First-principles data

Within GGA-PBEsol, B2 MgSc (space group Pm-3m) is found to have a density of states within about 0.2 eV of the Fermi level of 1.226 states/eV per atom, a mean Fermi velocity of 3.219 10⁵ m/s, a shear modulus (Hill average) of 29.51 GPa, a Young's modulus (Hill average) of 74.45 GPa, an elastic constant C11 of 66.51 GPa and an elastic constant C12 of 44.85 GPa.
Within GGA-PBEsol, TaNbCN (space group Pmm2) is found to have a density of states within about 0.2 eV of the Fermi level of 0.507 states/eV per atom.
Pt₂Ni₂GeSi₃ (space group Pm) was studied in PW91, where its density of states within about 0.2 eV of the Fermi level equals 0.263 states/eV per atom.
Within GGA-PBEsol, W4MoN5 (space group P-6m2) (+1.6% biaxial strain in the (0001) plane) is found to have a density of states within about 0.2 eV of the Fermi level of 0.547 states/eV per atom and a mean in-plane stress, positive in tension of 9.802 GPa.
BaGe (space group Cmcm) was studied in LDA+SOC, where its density of states within about 0.2 eV of the Fermi level equals 0.342 states/eV per atom and its mean Fermi velocity equals 3.304 10⁵ m/s.
Within GGA-PBEsol, Li₂NiTiS₄ (space group P2/m) (ε_[001] = +2%, uniaxial) is found to have a density of states within about 0.2 eV of the Fermi level of 0.454 states/eV per atom, a spin polarisation near the Fermi level of -31.56 %, a largest spin moment on one atom of 0.208 μB, an energy relative to the unstrained cell of 1.103 meV/atom and a uniaxial stress, positive in tension of 1.235 GPa.
LiCdAuSn (space group F-43m) (in the unit cell of LiInAuSn) was studied in r²SCAN, where its density of states within about 0.2 eV of the Fermi level equals 0.257 states/eV per atom.
LaHg2 (space group P6/mmm) (-3% biaxial strain in the (0001) plane) was studied in GGA-PBE, where its density of states within about 0.2 eV of the Fermi level equals 0.878 states/eV per atom, its mean Fermi velocity equals 4.210 10⁵ m/s, its energy relative to the unstrained cell equals 18.87 meV/atom and its mean in-plane stress, positive in tension equals -3.765 GPa.
Within revTPSS, Tl₄PtNiH₄ (space group P4/mmm) is found to have a density of states within about 0.2 eV of the Fermi level of 0.213 states/eV per atom.
TiRh3 (space group Pm-3m) was studied in WC, where its density of states within about 0.2 eV of the Fermi level equals 0.868 states/eV per atom and its mean Fermi velocity equals 4.213 10⁵ m/s.
Within r²SCAN, YSn3 (space group Pm-3m) (remark: doubtful) is found to have a density of states within about 0.2 eV of the Fermi level of 0.467 states/eV per atom and a mean Fermi velocity of 7.605 10⁵ m/s.
Within rev-vdW-DF2, Zr₃Nb₂N₅ (space group R-3m) is found to have a density of states within about 0.2 eV of the Fermi level of 0.377 states/eV per atom.
Within GGA-PBEsol, MoPt₂ (space group Immm) (+3% shear, axes [001] and [010]) is found to have a density of states within about 0.2 eV of the Fermi level of 0.600 states/eV per atom, a mean Fermi velocity of 5.384 10⁵ m/s, an energy relative to the unstrained cell of 8.598 meV/atom and a shear stress of 6.130 GPa.
Within GGA-PBEsol, MgCuO₂ (space group P3m1) (remark: doubtful) is found to have a density of states within about 0.2 eV of the Fermi level of 0.601 states/eV per atom, a spin polarisation near the Fermi level of -29.75 % and a largest spin moment on one atom of 0.416 μB.
Within GGA-PBE, Ge₇Sn (space group Amm2) (remark: doubtful) is found to have a density of states within about 0.2 eV of the Fermi level of 0.053 states/eV per atom.
NiAs-type chromium monotelluride (ε_biax = -3% in the (0001) plane) was studied in DFT-LDA, where its density of states within about 0.2 eV of the Fermi level equals 0.709 states/eV per atom, its mean Fermi velocity equals 3.707 10⁵ m/s, its spin polarisation near the Fermi level equals 32.39 % and its largest spin moment on one atom equals 3.533 μB. In the lab, unstrained CrTe (NiAs type, P63/mmc) shows an ordered moment of 2.45 μB (for Cr).
Within AM05, A15 V₃Ge (space group Pm-3n) (remark: doubtful: the average over energy may be far from the value at the Fermi level itself, and can even change the other way) is found to have a density of states within about 0.2 eV of the Fermi level of 1.512 states/eV per atom.
A two-dimensional (2D) nanosheet of NbTe₂ (niobium ditelluride) (+1.2% equibiaxial in-plane strain) was studied in GGA-PBE, where its density of states within about 0.2 eV of the Fermi level equals 1.024 states/eV per atom, its energy relative to the unstrained cell equals 2.843 meV/atom and its mean in-plane stress, positive in tension equals 0.977 N/m.
bcc thallium was studied in GGA-PBEsol, where its density of states within about 0.2 eV of the Fermi level equals 0.446 states/eV per atom, its mean Fermi velocity equals 12.87 10⁵ m/s, its Drude plasma energy (mean over directions) equals 8.704 eV, its resistivity times mean free path, ρλ (mean over directions) equals 9.078 10⁻¹⁶ Ω m² and its energy relative to the hcp structure equals 5.03 meV/atom.
Within rev-vdW-DF2, NbWS₄ (space group P-6m2) is found to have a density of states within about 0.2 eV of the Fermi level of 0.435 states/eV per atom.
Within DFT-LDA, MnCoNi₆ (space group P4/mmm) is found to have a density of states within about 0.2 eV of the Fermi level of 1.313 states/eV per atom, a spin polarisation near the Fermi level of -57.35 % and a largest spin moment on one atom of 3.135 μB.
InFeNiO₄ (space group R3m) was studied in GGA-PBE (remark: doubtful), where its density of states within about 0.2 eV of the Fermi level equals 0.843 states/eV per atom and its largest spin moment on one atom equals 3.610 μB.
Within DFT-LDA, TaWS₄ (space group P-6m2) (ε_biax = -1.5% in the (0001) plane) is found to have a density of states within about 0.2 eV of the Fermi level of 0.398 states/eV per atom.
Within GGA-PBE, Hf₂RuNiSi₂ (space group R-3m) (remark: doubtful) is found to have a density of states within about 0.2 eV of the Fermi level of 0.270 states/eV per atom.
Pd3Ni3GeSi2 (space group P-6) (+2.4% biaxial strain in the (0001) plane, other dimensions held) was studied in GGA-PBEsol, where its density of states within about 0.2 eV of the Fermi level equals 0.257 states/eV per atom, its energy relative to the unstrained cell equals 18.00 meV/atom and its mean in-plane stress, positive in tension equals 9.078 GPa.
Within LAK, hexagonal nickel selenide is found to have a density of states within about 0.2 eV of the Fermi level of 0.589 states/eV per atom and a mean Fermi velocity of 4.316 10⁵ m/s.
Within RPBE, CoCuGe2 (space group Pnnm) (on the lattice of IrCuGe2) is found to have a density of states within about 0.2 eV of the Fermi level of 0.665 states/eV per atom.
Within r²SCAN, DyPtBi (space group F-43m) (remark: doubtful: the result may have an error that comes from the set-up or the analysis) is found to have a density of states within about 0.2 eV of the Fermi level of 2.547 states/eV per atom, a mean Fermi velocity of 0.508 10⁵ m/s and a spin polarisation near the Fermi level of -93.97 %.
A two-dimensional (2D) nanosheet of TaSnS₃Se (+1% equibiaxial in-plane strain) was studied in GGA-PBE, where its density of states within about 0.2 eV of the Fermi level equals 0.361 states/eV per atom.
Within AM05, Fe₄P (space group P-43m) is found to have a density of states within about 0.2 eV of the Fermi level of 0.991 states/eV per atom, a spin polarisation near the Fermi level of -25.32 % and a largest spin moment on one atom of 1.969 μB.
InNbP₂I₂ (space group P2/m) was studied in r2SCAN+rVV10 (remark: doubtful), where its density of states within about 0.2 eV of the Fermi level equals 0.486 states/eV per atom.
Within r2SCAN+rVV10, ZrSi₄C₃Ge₂ (space group R3m) (external pressure of 9 GPa) (remark: doubtful: the cells may differ in a second way, such as a distortion that only some of them made, so their differences needn't come from the stated change) is found to have a density of states within about 0.2 eV of the Fermi level of 0.303 states/eV per atom.